Computed values

* β-Si₃N₄, Ti_Si–V_N pair, N site in a shell of 3 Si, mean radius 1.73 Å, charge states 0 and -1 with net moments of 1 μB and 0 μB respectively: HISS + one-dimensional multiphonon theory with HSE06 coupling (remark: a lower electronic state was found; other routes probably dominate; depends on where the coupling is taken; such values missed their lab check badly, and real capture can be far faster) direct multiphonon-emission cross section for valence-band hole capture at 300 K, q = -1 3.4e-24 cm²
* monoclinic HfO2 (P21/c), Lu on Hf's site next to a vacancy of O, in its lowest form at each charge: r²SCAN (remark: its two charges lie on unlike sites or axes; not checked against measurements) (0/−) level relative to the valence band maximum 3.78 eV, ∂(ε(0/-1) − E_VBM)/∂P 7 meV/GPa, d[EC − ε(0/-1)]/dP -1 meV/GPa
* clean tungsten (110) surface, ordered monolayer of the carboxylic acid C12H22O2 (R-COOH → RCOO* + ½ H2, R = undec-10-enyl), packing density 3.54 molecules/nm², 1 per supercell: rev-vdW-DF2 (remark: this kind of calculation missed its lab check; such tilts were far too large; a carboxylate has bent over, and binds through its carbon too) tail-group tilt (from surface normal) 53 °
* a free-standing (101) film of 6 cation layers cut from tetragonal (P42/nmc) Hf0.5Zr0.5O2, indexed on a 3.6 × 3.6 × 5.2 Å cell, Hf and Zr in alternate planes, with 2 H2O taken up on each face, doped with 1 Ti for Hf per 45 Å² cell, dopants in the second cation layer at the face with the higher vacuum level before doping: r²SCAN on r²SCAN+rVV10 geometries (remark: not checked against measurements; sensitive to the arrangement of H) vacuum-level offset relative to its undoped value (high-E_vac face minus low-E_vac face, labelled prior to doping) -0.03 eV